Calculated properties

Calculations on K$_3$NaLi$_2$P$_{18}$ (P1, No. 1) (temperature: 300) with Boltzmann equation in PET-MAD, on a structure that the potential relaxed and DFT didn't yield a coherence fraction κ$_C$/κ$_L$ at 300 K (MLIP, BTE) of 49.96 %, a relative contribution of four-phonon processes to the scattering of heat-carrying modes at 300 K, from the Boltzmann transport equation with a machine-learned potential of 17.1 %, a MFP below which phonons contribute 50% of κ$_{lat}$ at 300 K (ML potential, BTE) of 6.9 nm, a MLIP lattice thermal conductivity in the a direction at 300 K from the phonon BTE of 0.32 W/mK, a κ$_{lat}$ along the b axis at 300 K from the phonon Boltzmann equation with a machine-learned potential of 0.31 W/mK and a κ$_{ph}$ ∥ c (300 K, BTE, ML potential) of 0.29 W/mK. Calculations on BaNd$_2$BeO$_5$ (I4/mcm, No. 140) (temperature: 300) with Boltzmann equation in PET-OMat, on a structure that the potential relaxed and DFT didn't yield a coherence fraction κ$_C$/κ$_L$ at 300 K (MLIP, BTE) of 10.61 %, a relative contribution of four-phonon processes to the scattering of heat-carrying modes at 300 K, from the Boltzmann transport equation with a machine-learned potential of 5.8 %, a MFP below which phonons contribute 50% of κ$_{lat}$ at 300 K (ML potential, BTE) of 24.2 nm, a MLIP lattice thermal conductivity in the a direction at 300 K from the phonon BTE of 4.17 W/mK, a κ$_{lat}$ along the b axis at 300 K from the phonon Boltzmann equation with a machine-learned potential of 4.17 W/mK and a κ$_{ph}$ ∥ c (300 K, BTE, ML potential) of 4.89 W/mK. Calculations on Mg$_2$BeTa$_6$O$_{11}$ (P3m1, No. 156) (temperature: 300) with Boltzmann equation in PET-MAD, on a structure that the potential relaxed and DFT didn't yield a coherence fraction κ$_C$/κ$_L$ at 300 K (MLIP, BTE) of 3.47 %, a relative contribution of four-phonon processes to the scattering of heat-carrying modes at 300 K, from the Boltzmann transport equation with a machine-learned potential of 2.2 %, a MFP below which phonons contribute 50% of κ$_{lat}$ at 300 K (ML potential, BTE) of 34.3 nm, a MLIP lattice thermal conductivity in the a direction at 300 K from the phonon BTE of 6.03 W/mK, a κ$_{lat}$ along the b axis at 300 K from the phonon Boltzmann equation with a machine-learned potential of 6.03 W/mK and a κ$_{ph}$ ∥ c (300 K, BTE, ML potential) of 4.82 W/mK. Calculations on HoIr$_3$O$_6$ (C2/m, No. 12) (temperature: 300) with Boltzmann equation in PET-OMat, on a structure that the potential relaxed and DFT didn't yield a coherence fraction κ$_C$/κ$_L$ at 300 K (MLIP, BTE) of 1.18 %, a relative contribution of four-phonon processes to the scattering of heat-carrying modes at 300 K, from the Boltzmann transport equation with a machine-learned potential of 6.5 %, a MFP below which phonons contribute 50% of κ$_{lat}$ at 300 K (ML potential, BTE) of 48.9 nm, a MLIP lattice thermal conductivity in the a direction at 300 K from the phonon BTE of 38.00 W/mK, a κ$_{lat}$ along the b axis at 300 K from the phonon Boltzmann equation with a machine-learned potential of 29.26 W/mK and a κ$_{ph}$ ∥ c (300 K, BTE, ML potential) of 10.18 W/mK.